RPBE gives grain-boundary diffusion of Co along the (10-13)[1-210] symmetric tilt boundary of hcp Ru (remark: the same calculation in r2SCAN missed its lab check) a segregation energy referenced to the solute's lowest-energy site in bulk Ru (negative values favor segregation) of -0.26 eV.